First-principles data

## As1 Au2 Rb1 S4(0 1 0) slab (#23), 11.8 Å film
PBEsol results
ionization potential: 5.44 eV

## BiRhBr6 (C2), sheet, 2 layers
HISS results
ionization potential: 7.58 eV

## As2 S2 Se1, 2D sheet
PBEsol results
ionization potential: 5.60 eV

## F1 I2 K1 Sn1 (#11), 2D sheet, 1 layer
rVV10 results
ionization potential: 5.62 eV

## Ra2PbTeO6 (Fm-3m), (110) surface, 12.3 Å film
r2SCAN results
remark: doubtful: the cell isn't fully relaxed
ionization potential: 5.20 eV

## S2 Ti1 (#186), 2D sheet, 1 layer
rVV10 results
ionization potential: 5.95 eV

## F6 Ti1 Zn1(11-20) slab (#148), 13.3 Å film
LDA results
ionization potential: 8.99 eV

## Ba1 Cu2 Se2(11-20) slab (#164), 6.3 Å film
PBEsol results
ionization potential: 3.39 eV